DFT results

Q: What does r2SCAN meta-GGA give for orthorhombic Pt₃Ba₄Ge (Pmm2)?
A: The CIE 1976 lightness is 70, the a* (CIELAB colour) is 0.00, the b* value is 2 and the C*_ab is 2.

Q: What does r2SCAN meta-GGA give for LaRh5Sb2 (Immm)?
A: The CIE 1976 lightness is 82, the a* (CIELAB colour) is 0.00, the b* value is 7 and the C*_ab is 7.

Q: What does r2SCAN meta-GGA give for orthorhombic RhScSb (Pnma)?
A: The CIE 1976 lightness is 73, the a* (CIELAB colour) is -2, the b* value is 1 and the C*_ab is 2.

Task: estimate the r2SCAN+rVV10 result for monoclinic GeIrS₃ (P2₁/m).
Answer: CIE 1976 lightness 70, a* (CIELAB colour) -2, b* value 6 and C*_ab 6

Q: What does r2SCAN meta-GGA give for ZrPt6Zn (P4/mmm)?
A: The CIE 1976 lightness is 80, the a* (CIELAB colour) is 3, the b* value is -5 and the C*_ab is 5.

Q: What does r2SCAN meta-GGA give for orthorhombic Pd₅CaP₂ (Immm)?
A: The CIE 1976 lightness is 75, the a* (CIELAB colour) is -1, the b* value is 5 and the C*_ab is 5.

Task: estimate the r2SCAN meta-GGA result for tetragonal MnCuSe₂ (P-4m2).
Answer: CIE 1976 lightness 44, a* (CIELAB colour) -7, b* value -22 and C*_ab 23

Task: estimate the r2SCAN meta-GGA result for orthorhombic Ir₂RhTi₃ (Cmmm).
Answer: CIE 1976 lightness 78, a* (CIELAB colour) 0.00, b* value 1 and C*_ab 1

Q: What does r2SCAN meta-GGA give for tetragonal Rh₅TiSc₂Si₂ (P4/mbm)?
A: The CIE 1976 lightness is 75, the a* (CIELAB colour) is 0.00, the b* value is -2 and the C*_ab is 2.

Task: estimate the r2SCAN meta-GGA result for rhombohedral Pd₃Fe (R-3m).
Answer: CIE 1976 lightness 84, a* (CIELAB colour) 1, b* value 1 and C*_ab 1

Q: What does r2SCAN meta-GGA give for TlRa2SbO6 (Fm-3m)?
A: The CIE 1976 lightness is 45, the a* (CIELAB colour) is 0.00, the b* value is 0.00 and the C*_ab is 0.00.

Q: What does r2SCAN meta-GGA give for tetragonal GaAu₂MgSr (I-4m2)?
A: The CIE 1976 lightness is 88, the a* (CIELAB colour) is 0.00, the b* value is 14 and the C*_ab is 14.

Q: What does r2SCAN meta-GGA give for tetragonal GaFe₆Ge (P4/mmm)?
A: The CIE 1976 lightness is 85, the a* (CIELAB colour) is -1, the b* value is 11 and the C*_ab is 11.

Q: What does r2SCAN meta-GGA give for tetragonal WHf₂Si₂ (P4/mbm)?
A: The CIE 1976 lightness is 76, the a* (CIELAB colour) is 1, the b* value is 1 and the C*_ab is 1.

Q: What does r2SCAN meta-GGA give for tetragonal Ni₁₂Ti₃Sb (P4/mmm)?
A: The CIE 1976 lightness is 83, the a* (CIELAB colour) is 2, the b* value is -1 and the C*_ab is 2.

Q: What does r2SCAN+rVV10 give for sylvanite (AuAgTe₄)?
A: The CIE 1976 lightness is 79, the a* (CIELAB colour) is -3, the b* value is 4 and the C*_ab is 5.

Task: estimate the r2SCAN meta-GGA result for MgRhAl3 (Pnma).
Answer: CIE 1976 lightness 84, a* (CIELAB colour) 1, b* value 2 and C*_ab 2

Q: What does r2SCAN meta-GGA give for hexagonal Zn₃Au₂IrY₃ (P-62m)?
A: The CIE 1976 lightness is 78, the a* (CIELAB colour) is 3, the b* value is 4 and the C*_ab is 5.

Task: estimate the r2SCAN meta-GGA result for orthorhombic Al₅Cu₅Ba₂ (Amm2).
Answer: CIE 1976 lightness 81, a* (CIELAB colour) 2, b* value 1 and C*_ab 2

Q: What does r2SCAN meta-GGA give for tetragonal Pt₉PdZr₂ (P4/mmm)?
A: The CIE 1976 lightness is 83, the a* (CIELAB colour) is 0.00, the b* value is 5 and the C*_ab is 5.

Task: estimate the r2SCAN meta-GGA result for monoclinic GaAg₅ (C2/m).
Answer: CIE 1976 lightness 91, a* (CIELAB colour) 2, b* value 6 and C*_ab 6

Q: What does r2SCAN meta-GGA give for ScTi3 (Pmmn)?
A: The CIE 1976 lightness is 80, the a* (CIELAB colour) is 0.00, the b* value is 0.00 and the C*_ab is 0.00.

Q: What does r2SCAN meta-GGA give for monoclinic Au₅Cu₂Ca₄ (P2/m)?
A: The CIE 1976 lightness is 78, the a* (CIELAB colour) is -1, the b* value is 3 and the C*_ab is 3.

Q: What does r2SCAN meta-GGA give for rhombohedral Ir₃La (R-3m)?
A: The CIE 1976 lightness is 83, the a* (CIELAB colour) is 1, the b* value is 3 and the C*_ab is 3.

Task: estimate the r2SCAN meta-GGA result for tetragonal Ni₉Mn₂Nb (P4/mmm).
Answer: CIE 1976 lightness 83, a* (CIELAB colour) -2, b* value -1 and C*_ab 3

Q: What does r2SCAN meta-GGA give for tetragonal In₂Rh₂Ca (P4/mbm)?
A: The CIE 1976 lightness is 74, the a* (CIELAB colour) is 1, the b* value is 5 and the C*_ab is 5.

Task: estimate the r2SCAN meta-GGA result for rhombohedral CuPd₄SrSb₂ (R-3m).
Answer: CIE 1976 lightness 79, a* (CIELAB colour) -5, b* value 9 and C*_ab 10

Q: What does r2SCAN meta-GGA give for monoclinic ordered BaSn₀.₅Ge₀.₅ (P2₁/m)?
A: The CIE 1976 lightness is 71, the a* (CIELAB colour) is 2, the b* value is -5 and the C*_ab is 5.

Task: estimate the r2SCAN meta-GGA result for RuIr3 (Pm-3m).
Answer: CIE 1976 lightness 89, a* (CIELAB colour) 1, b* value 0.00 and C*_ab 1

Q: What does r2SCAN+rVV10 give for La2RhS (Cmcm)?
A: The CIE 1976 lightness is 73, the a* (CIELAB colour) is 2, the b* value is 3 and the C*_ab is 4.

Task: estimate the r2SCAN meta-GGA result for Pt5Al (C2/m).
Answer: CIE 1976 lightness 85, a* (CIELAB colour) 0.00, b* value 4 and C*_ab 4

Task: estimate the r2SCAN meta-GGA result for monoclinic Ir₃Rh₃W₂ (Pm).
Answer: CIE 1976 lightness 82, a* (CIELAB colour) -1, b* value -2 and C*_ab 2